Computed values

Within optB86b-vdW, K2Li8TaNbO10 (P1) (remark: doubtful) is found to have an effective mass of electrons of 6.59 m_e.
Within DFT (LDA), Sn4S5Se3 (P3m1) is found to have an effective mass of electrons of 0.31 m_e.
Within SevenNet-l3i5 (machine-learned potential), K2OsCl5Br (I4mm) is found to have an atomic volume of 28.7 Å³ per atom.
Within RPBE, MnFePd3Ni3 (Amm2) (-1.5% biaxial strain in the (001) plane) is found to have an atomic volume of 13.4 Å³ per atom.
YGaP2 (P-4m2) was studied in PET-OMAD-S+D3(BJ) (machine-learned potential), where its elastic stiffness coefficient c11 equals 109.9 GPa, its elastic stiffness coefficient c12 equals 28.63 GPa, its elastic stiffness coefficient c13 equals 62.05 GPa, its elastic stiffness coefficient c33 equals 116.3 GPa and its elastic stiffness coefficient c44 equals -33.56 GPa.
Within hybrid DFT (HSE06), BiScO3 (Pnma) is found to have a calculated minimum direct band gap of 3.962 eV.
Within PBE+D3(BJ), BaSrF4 (P4/mmm) (+2% biaxial strain in the (100) plane) is found to have an atomic volume of 19.1 Å³ per atom.
Within DFT-PBE, Al3GaP4 (P-43m) (-0.8% biaxial strain in the (111) plane) is found to have an a of 5.484 Å, a ρ_calc of 2.764 g/cm3, an average nearest-neighbor distance of 2.371 Å, a minimum first-shell distance around P of 2.370 Å, a longest P bond length in the first coordination shell of 2.389 Å and a strain component in the direction normal to (111) of 0.465 %.
Within SevenNet-l3i5 (machine-learned potential), MgCuZn2O4 (P3m1) (remark: without LO-TO splitting) is found to have a top zone-centre optical mode of 528 cm^-1.
Within DFT (LDA), WNbS4 (P-6m2) (remark: doubtful: it includes the strain energy of another functional's geometry) is found to have a ΔEf of -1.18 eV per atom.
YInAlN3 (I4mm) was studied in SevenNet-0+D3(BJ) (machine-learned potential), where its ΔEf equals -0.86 eV per atom.
Ga2SeS (R3m) was studied in LDA (VWN), where its calculated bandgap energy equals 0.92 eV.